DFT results

copper(II) tetracyanoborate (space group C2/m, no. 12), nanosheet, 2-layer-thick film by HSEsol -> largest spin moment on one atom 0.798 μB
CdCl2-type cobalt(II) chloride (space group R-3m, no. 166), nanosheet, 3-layer-thick film by r2SCAN -> largest spin moment on one atom 2.560 μB
Rb3NiO2 (space group P4_2/mnm, no. 136), (100) surface, 12.5 Å thick film by HSE06 -> largest spin moment on one atom 0.941 μB
sigma-nickel(II) pyrophosphate, (010) surface, 14.7 Å thick film by PBEsol (remark: not the ground state) -> largest spin moment on one atom 1.631 μB
CaMnF6 (space group Fm-3m) by LAK -> largest spin moment on one atom 2.801 μB
NbVAu10 (space group C2/m, no. 12) by PBEsol+SOC (remark: not the ground state) -> largest spin moment on one atom 2.232 μB, largest orbital moment on one atom, in size 0.096 μB
Ca3CuRhO6 (space group C2/c, no. 15) by PBEsol -> largest spin moment on one atom 0.343 μB
Na3CrO4, (100) film, about 10 Å thick (on the ordered crystal's own axes), with Se for the outermost O by r2SCAN -> largest spin moment on one atom 1.179 μB
wurtzite InSb (space group P63mc), Te substituting for In, 5.56% Te by HSE06 -> largest spin moment on one atom 0.162 μB
Li2UN2 (space group P-3m1, no. 164), (11-20) surface, 3.4 Å thick film by r2SCAN -> largest spin moment on one atom 1.345 μB
neptunium trichloride (space group P6_3/m, no. 176), (0001) surface, 4.2 Å thick film by r2SCAN -> largest spin moment on one atom 3.921 μB
Gd4Nb4PO15 (space group P1, no. 1) by r2SCAN -> largest spin moment on one atom 6.784 μB
cobalt tellurite (space group Pnma, no. 62), (001) surface, 7.9 Å thick film by PBEsol (remark: not the ground state) -> largest spin moment on one atom 2.284 μB
VAlO3 (space group P2_1/m, no. 11), (010) surface, 12.2 Å thick film by r2SCAN (remark: not the ground state) -> largest spin moment on one atom 1.657 μB
NiBiAsO5 (space group P-1) by PBEsol -> largest spin moment on one atom 1.570 μB
Zn2VO4 (space group C2/m, no. 12), (100) surface, 10.2 Å thick film by HSE06 -> largest spin moment on one atom 0.865 μB